Q: What does harmonic transition-state theory on rev-vdW-DF2 give for the reaction of adsorbed cyclo[CCHCH(O)CHCH] with adsorbed O to adsorbed cyclo[CCCH(O)CHCH] and OH on Ru(10-11) (remark: this method missed its lab check on barriers; the barrier may be too low, as DFT didn't follow the whole path)?
A: The common logarithm of the rate constant of the forward reaction in s⁻¹ per site, at 200 °C and unit coverages is -4.1, the common logarithm of the rate constant of the forward reaction in s⁻¹ per site, at 300 °C and unit coverages is -1.1, the common logarithm of the rate constant of the forward reaction in s⁻¹ per site, at 400 °C and unit coverages is 1.0 and the log10 of the site-normalized backward rate constant in s⁻¹ at unit coverages, 300 °C is 6.2.